Computed values

According to r2SCAN+rVV10, the reaction Cu(acac)2 → Cu(acac)* + acac* (dissociative adsorption) on unpassivated Rh(111) surface (0.99 nm² cell) (remark: crowded by its periodic images; r2SCAN+rVV10's magnetism here may be an artefact; the saddle covers only a later part of the step) has a Bader charge of the reacting Rh atom at the transition state of 0.21 e and a Bader charge of the reacting Cu atom at the transition state of 0.70 e.